First-principles data

At the Boltzmann equation in r2SCAN, with Zn's mass set to 24.3 level, Zn2PN3 (space group Cmc21) (temperature: 300, grain: 20, mass of: Zn, mass: 24.3) shows a r2SCAN Boltzmann-transport lattice thermal conductivity κ$_{lat}$ at 300 K, averaged over x, y and z, with the mass of one element artificially changed of 42.27 W/(m·K), a maximum directional κ$_{L}$ at 300 K from the r2SCAN phonon Boltzmann transport equation with one element's mass modified of 48.17 W/(m·K), a smallest principal component of the lattice thermal conductivity tensor at 300 K from the Boltzmann transport equation with r²SCAN and a modified mass for one element of 39.30 W/(m·K), a lattice thermal conductivity anisotropy κ$_{max}$/κ$_{min}$ at 300 K with one element's mass changed (BTE, r2SCAN) of 1.23, a κ$_{lat}$ (avg., isotopically pure, 300 K, r2SCAN-BTE, mass of one element modified) of 43.06 W/(m·K) and an average phonon linewidth-to-frequency ratio at 300 K from the r2SCAN Boltzmann transport equation with the mass of one element modified of 0.85 %. According to r2SCAN+U, CuZnW2O8 (space group P-1) has a shear modulus of 56 GPa and an E-modulus of 149 GPa. According to Boltzmann equation in the hybrid HSE06, with Cs's mass set to 85.5, CsLi6NbO6 (space group R-3m) (temperature: 300, mass of: Cs, mass: 85.5) has a proportion of lattice thermal conductivity due to interband phonon tunnelling at 300 K (Boltzmann transport, HSE06, modified mass for one element) of 9.35 %, a four-phonon scattering fraction for heat-carrying phonons at 300 K (BTE, HSE06, one element's mass changed) of 5.8 %, a median mean free path for heat conduction at 300 K from the phonon Boltzmann equation with HSE06 and a modified mass for one element of 33.5 nm, a lattice thermal conductivity along the a axis at 300 K from the Boltzmann transport equation using HSE06, with the mass of one element altered of 5.62 W/(m·K), a BTE-calculated LTC along the b axis at 300 K using the HSE06 hybrid functional with one element assigned a different mass of 5.62 W/(m·K) and a c-axis lattice thermal conductivity κ$_{l}$ at T = 300 K from Boltzmann transport with the HSE06 hybrid functional and a modified mass for one element of 5.99 W/(m·K). According to r²SCAN, Ti4GaC3 (space group P63/mmc) (spin-orbit: if heavy) has a lowest principal value of ρ$_{e}$-ph at 300 K from r2SCAN with any correction for spin-orbit interaction of 13.97 μΩ cm, a resistivity anisotropy ρ$_{max}$/ρ$_{min}$ (r2SCAN, with any spin-orbit correction) of 5.47, a ρ$_{ph}$(77 K) from Ziman's formula (r2SCAN, with any SOC correction) of 2.35 μΩ cm, a r2SCAN phonon-limited temperature coefficient of resistivity α at 300 K with any correction for spin-orbit coupling of 0.420 % per K, a r2SCAN Drude scattering time τ of electrons at 300 K, including any SOC correction of 26.1 fs and a plasma energy ħω_p calculated with r2SCAN, including any SOC shift of 3.13 eV. According to r2SCAN+rVV10, Sc9Mg3O2 (space group P-3m1) (remark: the magnetic order is undecided) has a magnetic moment of 0.04 μB/atom. According to r2SCAN with the coupling to phonons, L21 Cu$_{2}$ZrIn has a Sommerfeld constant γ from r2SCAN of 4.00 mJ/(mol K²). At the HSE level, Mg2NF (space group I41/amd) shows a calculated electronic band gap of 3.60 eV. According to r2SCAN+rVV10, Ba$_{2}$Cu$_{6}$P$_{3}$ (space group P$\bar{6}$2m) has a B$_{0}$ of 51 GPa. At the r2SCAN, from the Fermi surface level, KNb$_{4}$O$_{5}$F (space group P4/mmm) shows a ⟨ħω_p⟩ of 2.59 eV. According to r²SCAN, BaCr$_{2}$O$_{4}$ (space group Pmmn) has a B$_{0}$ of 129 GPa. At the r²SCAN level, Na$_{2}$EuGeS$_{4}$ (space group I$\bar{4}$2m) shows a volume of 23.7 Å³/atom. According to r2SCAN+U, Mn$_{2}$Sn$_{3}$O$_{8}$ (space group P6$_{3}$mc) has a magnetic moment of 0.00 μB/atom. According to r2SCAN+rVV10, pyrite-type ZnSe$_{2}$ (100) (space group Pa$\bar{3}$) has an E$_{surf}$ of 0.42 J m⁻². At the r²SCAN level, Dy3Al4 (space group P-4m2) shows a ΔH$_{f}$ of -0.32 eV atom⁻¹. At the Boltzmann equation in r2SCAN+rVV10 level, Ag2BeGeTe4 (space group I-4) shows a relative coherence contribution to the lattice thermal conductivity at 300 K (BTE, r2SCAN) of 5.13 %, a max/min LTC anisotropy at 300 K (DFT-r2SCAN + BTE) of 1.21, a lowest directional κ$_{L}$ at 300 K (r2SCAN, phonon BTE) of 1.41 W/(m·K), an average frequency-normalised phonon broadening at 300 K from r2SCAN including dispersion interactions of 2.8 % and a κ$_{l}$,avg (300 K, phonon BTE, r2SCAN) of 1.61 W/(m·K). According to r²SCAN, LaLu3S6 (space group P21/m) has a theoretical density of 6.20 g/cm3, an E$_{compound}$ − E$_{competing}$ phases of -2 meV per atom and a cohesive energy per atom of 5.85 eV atom⁻¹.